Computed values

1. Al3Zr [I4/mmm, #139], freestanding 0.44-nm-thick (101)-oriented thin film, D0₂₃, 9 atomic layers, symmetric Al termination, cleaved 0.49 Å above the next Al plane: RPBE on rescaled r2SCAN geometries (remark: the relaxation wasn't fully converged; functionals differ widely on its moments) density of states at the Fermi level 1.11 states/(eV atom)
2. Si2Ti [Fddd, #70], randomly distributed Mg_Ti substitutional defects, 2.9 defects per 100 lattice sites, i.e. 9% of the Ti sublattice: r2SCAN on PBEsol geometries density of states at the Fermi level 0.34 states/(eV atom)
3. Mo [Im-3m, #229], randomly distributed Hf_Mo substitutional defects, N_defects/N_sites = 12.0/100: DFT (PBEsol) density of states at the Fermi level 0.53 states/(eV atom)